With r2SCAN, we obtain for yttrium manganese ruthenium silicide (Y2Mn3RuSi4) in P-4m2, no. 115 a bulk modulus of 131 GPa.
With v2-sregTM, we obtain for plutonium bismuth antimonide (Pu4BiSb3) in Pm-3m, no. 221 an electronic density of states near the Fermi level (within about 0.2 eV) of 1.982 states/eV per atom, a spin polarisation near the Fermi level of 96.38 % and a maximum site-projected spin moment of 5.016 Bohr magnetons.
With PET-OMat-S+D3(BJ) (machine-learned potential), we obtain for Se in C2/m, no. 12 (at 8 gigapascals) (remark: doubtful) a H − H(R-3m) of 28.99 meV/atom.
Calculations on MoNi3 intermetallic in P63/mmc, no. 194 with vdW-DF-cx yield an electronic density of states near the Fermi level (within about 0.2 eV) of 1.052 states/eV per atom.